Simulation summary

With ωB97M-V/C-PCM//B3LYP-D4, we obtain for the aqueous-phase HF attack that cleaves the Hf–O bond of the Hf-silicate model cluster Hf(OH)<sub>3</sub>-OSi(OH)<sub>3</sub> (with 3 extra explicit water molecules and 1 M etchant, route where the new group first attaches to the metal) (remark: this method missed its lab check; the change with temperature is unreliable; the metal has fewer neighbors than in many solids, so may react far more easily than its film; the metal may hold too few waters; ωB97M-V's barriers on metals are below measured ones; forms with a further bridge, which can be much lower, were left out) a per-bond log10 TST rate (rate in s⁻¹) for 1 M etchant at T = 80 °C of 4.9.
With r2SCAN-D4/SMD//B3LYP-D4, we obtain for the Ge(OH)F<sub>2</sub>-SiH<sub>3</sub> + H<sub>2</sub>O<sub>2</sub> reaction in water (Ge–Si bond oxidation, cluster model of SiGe) (stepwise oxidative pathway, 1 M etchant, 3 added explicit waters) (remark: this method missed its lab check; the change with temperature is unreliable; ωB97M-V's barriers for Ge and SiGe are far above those from measured etch rates) a per-bond log10 TST rate (rate in s⁻¹) for 1 M etchant at T = 80 °C of 5.0.